TiN(111), with a full layer of O in the places of the next N, and H on one O in three, N atom (in NH3, which has no bond to the surface; bonded to 3 H; accepting an H bond from O) of reacted NH2 (turned into NH3 (with H from the slab, with no bond to the surface)), coverage 1.08 per nm²
functional: r²SCAN ΔSCF on r²SCAN+rVV10 geometries
remark: its lab check passed, but had no case like this; an idealized termination; other products may be lower
N 1s CLS in the initial-state approximation, relative to the substrate peak: 0.58 eV

clean (110)-oriented NiAl surface, N atom (in C6H18N3Si; bonded to 2 C and Si, and to Al of the surface; one of 2 alike) of reacted SiH(NMe2)3 (split into C6H18N3Si (on Al and Ni) and H (on Ni)), coverage 1.08 per nm²
functional: r²SCAN ΔSCF on r²SCAN+rVV10 geometries
remark: not checked against measurements; other products may be lower
initial-state part of the N 1s shift (relative to N bonded to 2 C and Si in gaseous SiH(NMe2)3, after adding the adsorbate-free surface's work function): 2.76 eV

SiO2/Si3N4, N atom (bonded to 3 Si at 1.69 to 1.75 Å; 2.7 Å from the defect's centre; 6.5 Å into the amorphous Si3N4 from the interface) at an N vacancy (charge -2; spin moment 1 μB; 4.6 Å into the amorphous Si3N4 from the interface) in a stack
functional: PBEsol ΔSCF on HSE06 geometries
remark: atoms' shifts narrowly missed their lab check; one small model of the interface; atoms move off their sites
initial-state N 1s CLS vs. the mean line of the defect-free a-Si3N4 interior: -2.01 eV
core-hole relaxation contribution to the N 1s chemical shift vs. the defect-free a-Si3N4 interior average: 0.15 eV

Ir(111) with one fcc-bound O atom per four top-layer Ir atoms (2×2 periodicity), N atom (in C6H19N3Si; bonded to H, 2 C and Si) of reacted SiH(NMe2)3 (rearranged), coverage 0.98 per nm²
functional: r²SCAN ΔSCF on r²SCAN+rVV10 geometries
remark: not checked against measurements; other products may be lower
initial-state part of the N 1s shift (relative to N bonded to 2 C and Si in gaseous SiH(NMe2)3, after adding the adsorbate-free surface's work function): 4.90 eV

bare cubic TaN(100), distorted, N atom (bonded to H and 2 Si, and to Ta of the surface) of intact adsorbed SiMe3(NHSiMe3), coverage 0.65 per nm²
functional: r²SCAN ΔSCF on r²SCAN+rVV10 geometries
remark: not checked against measurements; the thin slab distorts; the surface is metastable, as it has a lower form; the slab is probably too thin, so it may be 0.4 eV off; at best metastable, as a reacted form is lower
initial-state part of the N 1s shift (relative to N bonded to H and 2 Si in gaseous SiMe3(NHSiMe3), after adding the adsorbate-free surface's work function): 2.19 eV

Si3N4 on the polar faces of Al0.25Ga0.75N, N atom (bonded to 3 Si at 1.74 to 1.82 Å; 1.8 Å from the defect's centre; 1.8 Å into the amorphous Si3N4 from the interface at the N face (000-1) of Al0.25Ga0.75N) at a Si dangling bond (backed by three N) (charge 0; spin moment 1 μB; 1.0 Å into the amorphous Si3N4 from the interface at the N face (000-1) of Al0.25Ga0.75N) in a stack
functional: PBEsol ΔSCF on HSE06 geometries
remark: atoms' shifts narrowly missed their lab check; one small model of the interface
N 1s binding-energy shift excluding final-state screening, vs. the same atom with no defect: 0.06 eV
final-state contribution to the N 1s core-level shift relative to the same atom without the defect: -0.13 eV

unfunctionalized (0001) face of hexagonal La2O3, N atom (in C6H18HfN3; bonded to 2 C and Hf, and to La of the surface) of the adsorbed product of the step Hf(NMe2)4 → Hf(NMe2)3* + NMe2*, coverage 0.83 per nm²
functional: r²SCAN ΔSCF on r²SCAN+rVV10 geometries
remark: not checked against measurements; the product may have lower forms
N 1s BE shift due to initial-state effects, relative to N with bonds to 2 C and Hf in Hf(NMe2)4 vapor: 0.10 eV

α-cristobalite SiO2(101) with 2.4 OSiMe3 and 2.4 OH per nm², N atom (in F2N; bonded to 2 F, and to C of the surface) of reacted NF3 (split into CH3F2N (with CH3 from the slab, with no bond to the surface) and F (on Si)), coverage 0.61 per nm²
functional: r²SCAN ΔSCF on r²SCAN+rVV10 geometries
remark: not checked against measurements; one of several forms of this termination; other products may be lower
initial-state contribution to the N 1s core-level shift relative to N bonded to 3 F in gas-phase NF3: -3.82 eV